crystal, case, theory, remark, -1/-2 CTL referenced to the 4H-SiC VBM [eV], EC − ε(-1/-2) of 4H-SiC [eV], thermodynamic transition level ε(-1/-2) relative to the valence band maximum of amorphous SiO2 [eV], depth of the (-1/-2) defect level below the conduction band edge of amorphous SiO2 [eV]
Si vacancy near the interface of SiO2 on the polar faces of 4H-SiC (model 3), "interface 1 between SiO2 and the Si face, (0001), of 4H-SiC, site 0.6 Å into the 4H-SiC, bonded to 3 C and 1 O", DFT-HSE06, one site in one model; a metastable level; includes a wider rearrangement of the stack; this method missed its lab check, 2.12, 1.02, 4.63, 2.84